With PBEsol, we obtain for C<sub>2</sub>HfSi in P6<sub>3</sub>mc (P = 7.5 GPa) (remark: without LO-TO splitting) a top optical phonon of 875 cm⁻¹.

With r2SCAN, we obtain for Al<sub>2</sub>GaP<sub>3</sub> in P3m1 a lattice constant a of 3.865 Å, a lattice constant c of 9.462 Å, a density of 2.939 g/cm³, a mean distance to the nearest neighbour of 2.365 Å, a shortest distance from P to its first shell of neighbours of 2.364 Å and a longest distance from P to its first shell of neighbours of 2.371 Å.

Calculations on HfCuGe in P4/nmm with BLYP yield a density of states within about 0.2 eV of the Fermi level of 0.344 states/eV per atom.

Calculations on ClHgIO<sub>2</sub>PbSr in Cm with HSE06 yield a calculated band gap of 3.51 eV.